reactant adduct in the vapor-phase protolysis step Mo(CH$_{3}$O)Cl$_{3}$ + CH$_{3}$OH → Mo(CH$_{3}$O)$_{2}$Cl$_{2}$ + HCl, total spin 1 / PW6B95-D3(BJ)//ωB97X-D3(BJ) (remark: not checked against measurements) / H$_{rel}$ (298 K, separated reactants as zero) -82.2 kJ mol⁻¹
gas-phase pre-insertion complex of MoOCl$_{4}$ and GeH$_{2}$ leading to MoO(GeH$_{2}$Cl)Cl$_{3}$, total electron spin 0 / ωB97M-V//ωB97X-D3(BJ) (remark: not checked against measurements) / H$_{rel}$ (298 K, separated reactants as zero) -76.6 kJ mol⁻¹
product complex of the gas-phase ligand exchange Cu(dmap)2 + AlH(CH3)2 → CuH(dmap) + Al(dmap)(CH3)2, doublet; dmap: 1-dimethylamino-2-propoxide / ωB97M-V//ωB97X-D3(BJ) (remark: not checked against measurements) / H$_{rel}$ (298 K, separated reactants as zero) -260.5 kJ mol⁻¹
an intermediate of the gas-phase oxidative addition Pt(acac)2 + CH4 → PtH(acac)2(CH3), singlet, with both the old and the new bonds; acac: acetylacetonate / ωB97M-V//ωB97X-D3(BJ) (remark: not checked against measurements) / H$_{rel}$ (298 K, separated reactants as zero) 147.1 kJ mol⁻¹
intermediate complex in the ligand exchange MoH(O)$_{2}$Cl + AlH$_{3}$ → MoH$_{2}$(O)$_{2}$ + AlH$_{2}$Cl in the gas phase, on the singlet surface, with no reacting bonds present except the existing Mo–Cl and the new Mo–H / r2SCAN-D4//ωB97X-D3(BJ) (remark: not checked against measurements) / H$_{rel}$ (298 K, separated reactants as zero) -161.0 kJ mol⁻¹
the reactant complex of the gas-phase oxidative addition Pt(CH3)2 + SiHCl3 → PtH(SiCl3)(CH3)2, singlet / PW6B95-D3(BJ)//ωB97X-D3(BJ) (remark: not checked against measurements) / H$_{rel}$ (298 K, separated reactants as zero) -79.2 kJ mol⁻¹
entrance-channel complex of the gas-phase WH$_{2}$F$_{4}$ + BH$_{3}$ → WH$_{3}$F$_{3}$ + BH$_{2}$F exchange reaction, total electron spin 0 / PBE0-D3(BJ)//ωB97X-D3(BJ) (remark: not checked against measurements) / H$_{rel}$ (298 K, separated reactants as zero) -117.6 kJ mol⁻¹
reactant complex of the gas-phase protolysis Nb((CH3)3CN)(N(CH3)2)3 + CH3OH → Nb((CH3)3CN)(N(CH3)2)2(CH3O) + HN(CH3)2, total electron spin 0 / PBE0-D3(BJ)//ωB97X-D3(BJ) (remark: not checked against measurements) / H$_{rel}$ (298 K, separated reactants as zero) -30.4 kJ mol⁻¹
precursor complex for gas-phase protolysis, MoO$_{2}$I$_{2}$ + (CH$_{3}$)$_{3}$CNH$_{2}$ → MoO$_{2}$((CH$_{3}$)$_{3}$CNH)I + HI, total electron spin 0 / PW6B95-D3(BJ)//ωB97X-D3(BJ) (remark: not checked against measurements) / H$_{rel}$ (298 K, separated reactants as zero) -73.3 kJ mol⁻¹
entrance-channel complex of the gas-phase RhHCl$_{2}$ + AlH$_{3}$ → RhH$_{2}$Cl + AlH$_{2}$Cl exchange reaction, total spin 1 / PBE0-D3(BJ)//ωB97X-D3(BJ) (remark: not checked against measurements) / H$_{rel}$ (298 K, separated reactants as zero) -105.4 kJ mol⁻¹
reactant complex of the gas-phase oxidative addition Ru(dmbd)(CO)2 + PH3 → RuH(dmbd)(PH2)(CO)2, singlet; dmbd: 2,3-dimethylbutadiene / PBE0-D3(BJ)//ωB97X-D3(BJ) (remark: not checked against measurements) / H$_{rel}$ (298 K, separated reactants as zero) -162.5 kJ mol⁻¹
reactant complex for gas-phase abstraction from Al(CH$_{3}$)$_{3}$ by CF$_{3}$ to give Al(CH$_{2}$)(CH$_{3}$)$_{2}$ and CHF$_{3}$, S = 1/2 / r2SCAN-D4//ωB97X-D3(BJ) (remark: not checked against measurements) / H$_{rel}$ (298 K, separated reactants as zero) -18.8 kJ mol⁻¹
intermediate of the gas-phase ligand exchange Hf(N(CH3)2)4 + AlI3 → Hf(N(CH3)2)3I + Al(N(CH3)2)I2, S = 0, old bonds retained and new bonds formed, not on the reaction path / PW6B95-D3(BJ)//ωB97X-D3(BJ) (remark: not checked against measurements) / H$_{rel}$ (298 K, separated reactants as zero) -205.7 kJ mol⁻¹
entrance-channel complex of the gas-phase InH(CH$_{3}$)$_{2}$ + BH$_{3}$ → InH$_{2}$(CH$_{3}$) + BH$_{2}$CH$_{3}$ exchange reaction, total electron spin 0 / PW6B95-D3(BJ)//ωB97X-D3(BJ) (remark: not checked against measurements) / H$_{rel}$ (298 K, separated reactants as zero) -149.9 kJ mol⁻¹
pre-reaction complex of the gas-phase protolysis AlF$_{3}$ + (CH$_{3}$)$_{3}$CNH$_{2}$ → Al((CH$_{3}$)$_{3}$CNH)F$_{2}$ + HF, total electron spin 0 / r2SCAN-D4//ωB97X-D3(BJ) (remark: not checked against measurements) / H$_{rel}$ (298 K, separated reactants as zero) -190.2 kJ mol⁻¹
pre-reaction complex of the gas-phase protolysis RhF$_{6}$ + HN(CH$_{3}$)$_{2}$ → Rh(N(CH$_{3}$)$_{2}$)F$_{5}$ + HF, spin quartet / PW6B95-D3(BJ)//ωB97X-D3(BJ) (remark: not checked against measurements) / H$_{rel}$ (298 K, separated reactants as zero) -262.3 kJ mol⁻¹